pristine Cu(100), ordered monolayer of the carboxylic acid C7H5F9O2 (R-COOH → RCOO* + ½ H2, R = 1H,1H,2H,2H-perfluorohexyl); BEEF-vdW on rev-vdW-DF2 geometries (remark: this kind of calculation missed its lab check); grafting density σ with minimum energy per molecule (σ = 2.25, 2.63 or 3.16): 3.16 molecules/nm²